Computed values

r²SCAN+rVV10 with HSE06 band edges gives Pnnm CaCl2(100) on C2/m BiSe2(10-1), fit 2 a valence offset (film less substrate) of -2.87 eV and a conduction offset (film less substrate) of 3.23 eV.
r²SCAN+rVV10 predicts that RuO2(110) [P4_2/mnm]/Ru(10-10) [P6_3/mmc], coincidence cell 3 has a work of separation of 2.85 J/m², a shortest distance across of 1.82 Å and a contact potential of 0.609 eV.
r²SCAN+rVV10 predicts that In(001) [I4/mmm]/AgGaS2(110) [I-42d] has a shortest distance across of 2.58 Å and an interface dipole of -1.18 eV.
r²SCAN+rVV10 predicts that HoHg(100) [Pm-3m]/MgAl2O4(100) [Fd-3m] has a shortest distance across of 2.16 Å.
r²SCAN+rVV10 with HSE06 band edges gives Fm-3m Na2S(110) on P-3m1 Cs2PtC2(10-10) a valence offset (film less substrate) of -2.71 eV and a conduction offset (film less substrate) of -0.638 eV.
r²SCAN+rVV10 predicts that Ir2P(111) [Fm-3m]/BaCu4S3(010) [Cmcm] (remark: this method failed a lab check: work of separation) has a work of separation of 1.29 J/m².
r²SCAN+rVV10 gives BaO(100) [Fm-3m]/Na2HgO2(001) [I4/mmm] a work of separation of 0.365 J/m², a shortest distance across of 2.41 Å and an interface dipole of 0.423 eV.
r²SCAN with HSE06 band edges predicts that the a-HfO2/Ba3Ti interface (remark: a learned potential made the glass; doubtful) has a hole barrier of 4.61 eV.
DFT-r2SCAN gives RaNdFe2O5 [No. 123] a shear modulus of 76 GPa and a Young's modulus of 195 GPa.
r²SCAN+rVV10 with HSE06 band edges predicts that the TaN(100) [Fm-3m]/LiO(10-12) [P6_3/mmc] interface (remark: this method failed a lab check: a barrier's change between two metals on one substrate) has an electron barrier of 2.69 eV and a hole barrier of 1.67 eV.
DFT-r2SCAN predicts that Ti3Zn [No. 221] has a density of 5.38 g/cm³, an energy above competing phases of 22 meV/atom, a cohesive energy of 3.99 eV/atom and a states at Fermi level of 0.91 per eV per atom.
r²SCAN+rVV10 predicts that P63/mmc InGaO3(0001) on C2/c BiO2(100) has a work of separation of 1.13 J/m², a shortest distance across of 1.84 Å and an interface dipole of 1.20 eV.
r²SCAN+rVV10 with HSE06 band edges gives PbF2(110) [Fm-3m] grown on Ca3WO6(10-1) [P2_1/c] a valence offset (film less substrate) of -0.664 eV and a conduction offset (film less substrate) of 0.145 eV.
r²SCAN+rVV10 gives Cr(110) on C-ended tungsten carbide-structured WC(0001) a work of separation of 7.33 J/m², a work of adhesion (at most twice the metal's surface energy) of 6.27 J/m², a contact angle of 0 degrees and a spacing of 1.29 Å.
r²SCAN+rVV10 gives V(110) [Im-3m]/PbI2(0001) [P6_3mc] [4H polytype] a shortest distance across of 2.62 Å and an interface dipole of 0.194 eV.
r²SCAN+rVV10 predicts that TiH2(101) [I4/mmm]/MgS(100) [Fm-3m] has a shortest distance across of 2.19 Å and an interface dipole of 0.764 eV.
r²SCAN+rVV10 gives MgAl2O4(110) [Fd-3m]/BaSnO3(110) [Pm-3m], coincidence cell 2 a work of separation of 2.96 J/m², a shortest distance across of 1.85 Å and an interface dipole of 0.544 eV.
DFT-r2SCAN predicts that W6RuC7 [No. 187] has a density of 14.79 g/cm³, an energy above competing phases of 112 meV/atom, a cohesive energy of 7.71 eV/atom and a states at Fermi level of 0.22 per eV per atom.
DFT-r2SCAN gives a film of Mo on Si(100) an interface energy of 0.949 J/m².
r²SCAN+rVV10 predicts that Cs(110) [Im-3m]/PtTe(0001) [R-3m] has a work of separation of 0.877 J/m², a shortest distance across of 3.51 Å and a contact potential of -2.62 eV.
r²SCAN with HSE06 band edges predicts that Ca on BeTe(001) (remark: this method failed a lab check: a barrier's change between two contacts on one III–V crystal; this method failed a lab check: a barrier's change between two nitrides or other such compounds on Si or Ge) has an electron barrier of 0.865 eV and a hole barrier of 1.54 eV.
r²SCAN+rVV10 predicts that Fm-3m Ir(100) on Fm-3m CoSi2(111) has a work of separation of 4.89 J/m², a shortest distance across of 2.27 Å and a contact potential of 0.495 eV.
r²SCAN with HSE06 band edges predicts that a film of Zn on SiGe(110) has an electron barrier of 0.702 eV and a hole barrier of 0.333 eV.
r²SCAN+rVV10 gives Hf2S(0001) [P6_3/mmc]/SrTe(100) [Fm-3m], coincidence cell 2 a shortest distance across of 2.95 Å and an interface dipole of 2.01 eV.
r²SCAN+rVV10 gives Fm-3m TiN(100) on R-3m BaGeF6(11-20) (remark: this method failed a lab check: work of separation) a work of separation of 0.393 J/m².
r²SCAN+rVV10 with HSE06 band edges gives I4mm BaSrTi2O6(100) [perovskite (110)] on Fm-3m PbTe(110) a valence offset (film less substrate) of -2.77 eV and a conduction offset (film less substrate) of 0.152 eV.
r²SCAN+rVV10 predicts that SrHg(110) [Pm-3m]/Sn2S3(101) [Pnma] (remark: this method failed a lab check: work of separation) has a work of separation of 0.902 J/m².
HSE06 with spin–orbit coupling predicts that Al0.4375Ga0.5625N/AlN on GaN(0001) has an electron barrier from the first layer into the second of 0.864 eV, a calculated first layer's gap of 4.00 eV and a calculated second layer's gap of 5.08 eV.
r²SCAN+rVV10 with HSE06 band edges predicts that PbTe(100) [Fm-3m] grown on Rb2CaH4(001) [I4/mmm], coincidence cell 2 has a valence offset (film less substrate) of 1.48 eV and a conduction offset (film less substrate) of -2.57 eV.
r²SCAN+rVV10 with HSE06 band edges predicts that Sc2O2S(0001) [P6_3/mmc] grown on C(100) [Fd-3m] has a valence offset (film less substrate) of -1.75 eV and a conduction offset (film less substrate) of -3.81 eV.
r²SCAN with hybrid band edges predicts that a film of a-Si0.9Al0.1O1.95 on GaN (remark: a learned potential made the glass) has a hole barrier of 1.80 eV.
r²SCAN+rVV10 predicts that ZrN(100) [Fm-3m]/MgF2(100) [P4_2/mnm] has a shortest distance across of 2.28 Å and an interface dipole of -1.34 eV.